DFT results

| crystal | system | method | remark | core-level Hf 4f7/2 binding-energy shift (relative to the substrate's own line) [eV] | initial-state part of the Hf 4f7/2 shift (relative to the substrate's own line) [eV] | final-state (screening) part of the Hf 4f7/2 shift (relative to the substrate's own line) [eV] |
|---|---|---|---|---|---|---|
| hydroxylated monoclinic HfO2(-111), with 2.3 terminal OH and 2.3 bridging OH per nm² | Hf atom (in C9H16HfN2; bonded to 2 N and 6 C, and to 2 O of the surface) of the adsorbed product of the step O-Hf(C5H5)(NMe2)2* + O → O-Hf(C5H5)(NMe2)(NMeCH2)* + OH (earlier: HfCp(NMe2)3 binds at O-H and loses NMe2 as HNMe2), coverage 0.76 per nm² | r2SCAN ΔSCF on r2SCAN+rVV10 geometries | its lab check passed, but had no case like this; the product may have lower forms; less sure for a transition metal in a compound | -0.39 | -0.15 | -0.24 |